DFT results

Calculations on YCu3Al2 (space group Cmcm) with r2SCAN yield a lattice parameter a of 9.479 Å, a b-axis lattice constant of 7.958 Å and a length of lattice vector c of 5.177 Å.
With HSE06, we obtain for Zn5CdBe2S4Te4 (space group Cm) a ΔH_mix relative to Cd3BeS2Te2 (Pm) and Zn3BeS2Te2 (Pm) of 0.005 meV per atom.
With HISS, we obtain for a neutral vacant tantalum site (Va_{Ta}) in TaZn2Ga4 (space group I4/mmm) (28 atoms/cell) a density of states within about 0.4 eV of the Fermi energy of 0.160 states/eV per atom.
With HSE06, we obtain for β-KP2BiSe6 a lattice parameter a of 7.032 Å, a b-axis lattice constant of 7.946 Å and a length of lattice vector c of 10.44 Å.